Simulation summary

As measured, GaS (P63/mmc) has an ionisation energy of 6.5 eV. PBE+D4 predicts that an ultrathin sheet of hexagonal gallium(II) sulfide (GaS) (P-6m2) (number of layers: 1) has an ionisation energy of 6.29 eV. LDA+SOC predicts that the (10-10) surface plane of δ′-niobium nitride (10.3-Å-thick slab) has a density of states within about 0.2 eV of the Fermi energy of 0.538 states/eV per atom. HSE06@PBE gives an ultrathin sheet of monoclinic aluminum chloride (AlCl3) (C2/m) (3 monolayers) a calculated direct gap E_g,dir of 6.789 eV. DFT-PBE predicts that the (11-20) surface of LiInTe2 (P3m1) (4.6 Å film) has an ionisation energy of 5.78 eV.